Calculated properties

Q: What does PBEsol give for Os3UB in Pm-3m?
A: The shear modulus G is 118 GPa and the modulus of elasticity is 313 GPa.

Q: What does r2SCAN give for MoCu2O5 in P-1?
A: The formation enthalpy is -1.4 eV/atom.

Q: What does r2SCAN give for Al5Mo3Ti2 in R-3m?
A: The density is 5.60 g/cm3, the energy relative to competing phases is 147 meV per atom, the atomization energy per atom is 4.66 eV/atom and the DOS(E_F) is 0.60 per eV per atom.

Task: estimate the r2SCAN result for Hf3O5 in C2.
Answer: formation enthalpy -3.5 eV/atom

Q: What does r2SCAN give for MoW4Si in P4/nmm?
A: The density is 15.60 g/cm3, the energy relative to competing phases is 19 meV per atom, the atomization energy per atom is 7.15 eV/atom and the DOS(E_F) is 0.32 per eV per atom.

Q: What does r2SCAN+rVV10 give for TlAs in F-43m?
A: The formation enthalpy is 0.1 eV/atom.

Task: estimate the r2SCAN+rVV10 result for SrCuAsF7 in Pc.
Answer: formation enthalpy -2.8 eV/atom

Q: What does PBEsol give for Co7Al6 in I4/mmm?
A: The shear modulus G is 122 GPa and the modulus of elasticity is 304 GPa.